Computed values

Calculations on a neutral Ta monovacancy in rhombohedral Mo3Ta2 [R-3m] (Ta-rich case, periodic cell with 35 atoms) with DFT (PBEsol) yield a formation energy E_f of 4.6 eV.

Calculations on a neutral H interstitial defect in tetragonal Al5IrRh4 [P4/mmm] (vs. pure elements, 40 atoms/cell) with DFT (PBEsol) yield a formation energy E_f of 1.2 eV.